Crystal, Space group, System, Functional, Isotropic hyperfine parameter A_iso of ¹⁴N [MHz], Nitrogen-14 anisotropic hyperfine parameter (A∥ − a)/2 [MHz], ¹⁴N NQCC [MHz], Quadrupole asymmetry parameter, net unpaired spin inside the atomic Voronoi polyhedron [electrons], PAW-sphere s spin population of the atom [electrons]
beta-Si3N4, P63/m, "Ti on Si's site, charge -1, spin 1/2, about Cs symmetry, nucleus: N with 2 Si at 1.67 to 1.68 Å and 1 Ti at 1.93 Å, 1.93 Å from the atom with the most spin, mean of 2 alike", HSE, -4.11, -0.66, 1.29, 0.14, 0.015, -0.002